When IrCu5 (space group P4/mmm) is calculated with DFT (PBEsol), the elastic constant C33 is 209.9 GPa, the elastic constant C44 is 111.5 GPa, the Poisson's ratio (Hill average) is 0.346, the longitudinal speed of sound in a polycrystal is 4.890 km/s, the transverse speed of sound in a polycrystal is 2.370 km/s and the elastic Debye temperature is 347.4 K.